Computed values

At the r2SCAN on HSE06 geometries level, N on O's site next to a vacancy of Zn in wurtzite ZnO [P63mc] (charge 0, spin 1/2, about C1 symmetry, nucleus: Zn with 3 O at 1.96 to 1.99 Å and 1 N at 1.99 Å, 1.99 Å from the atom with the most spin) (remark: this charge is never the stable one; the sign means little, as η is near 1) shows a quadrupole coupling eQVzz/h of ⁶⁷Zn of 16.9 MHz.